formula & symmetry & functional & bulk modulus [GPa] \\
\hline
Ca13Al14 & C2/m & r2SCAN meta-GGA & 43 \\
Ir$_4$La$_8$Ba & C2/m & r2SCAN meta-GGA & 32 \\
Cu$_4$LaSi$_2$ & Cmmm & r2SCAN meta-GGA & 118 \\
CdMg$_2$O$_3$ & Cc & r2SCAN meta-GGA & 118 \\
Sm2Co5Ga2 & R-3m & r2SCAN meta-GGA & 116 \\
AuCoSrP & P4/nmm & r2SCAN meta-GGA & 81 \\
IrY$_2$O$_6$ & P2$_1$/c & r2SCAN meta-GGA & 68 \\
TiYSi$_3$ & P6$_3$/mmc & r2SCAN meta-GGA & 111 \\
Cr$_4$MgS$_8$ & R-3m & r2SCAN meta-GGA & 60 \\
Zr$_5$HfN$_6$ & C2/m & r2SCAN meta-GGA & 266 \\
marcasite-type OsP2 & Pnnm & r2SCAN meta-GGA & 223 \\
ZnBe2Te3 & Cc & r2SCAN meta-GGA & 56 \\